1. rhombohedral V₅Al₂C₃ (R-3m, #166), neutral C vacancy (Vac_C): r²SCAN net moment change per monovacancy (ΔM_vac) 0.00 μB
2. CsK2Sb (Fm-3m): r2SCAN+rVV10 net magnetization 0.00 Bohr magnetons per atom
3. orthorhombic Sr₃Cu₄Ge₄ (Immm, #71): r²SCAN E_form -0.33 eV/atom
4. cubic Nb₃Zn₃N (Fd-3m, #227), element: N: r2SCAN, harmonic one-dimensional root-mean-square displacement of nitrogen at 298 K from r2SCAN 0.066 angstrom
5. rhombohedral Sr₃Ta₄O₁₂F₂ (R-3m, #166): r²SCAN compression modulus 145 GPa
6. PtVO4 (Cmmm): r2SCAN+U maximum on-site magnetic moment 0.84 μB, magnetisation μ0M 0.00 T, E(lowest non-FM order) − E(FM) -17 meV per magnetic atom
7. orthorhombic Ca₃CuZr₄(AsO₄)₈ (Fmm2, #42): B3LYP computed bandgap 3.83 eV
8. orthorhombic Ba₂Si₅N₈ (Pmn2₁, #31): HSE computed direct gap Eg^dir 4.12 eV, computed band gap with SOC 4.12 eV; vs measured: optical gap = 3.98 eV (approximate), optical gap = 4.0 eV (approximate, reflection spectra)
9. monoclinic La₃Mg₇Ga₄ (C2/m, #12): r²SCAN computed bandgap 0.00 eV
10. hexagonal HoMgNi (P-62m, #189): r²SCAN (remark: 4f moments left out) net magnetization 0.00 Bohr magnetons per atom
11. tetragonal Th₂Al (I4/mcm, #140): r²SCAN mean atomic volume 28.2 Å^3/atom
12. Y3Si6N11 (P4bm): r²SCAN computed direct gap Eg^dir 3.53 eV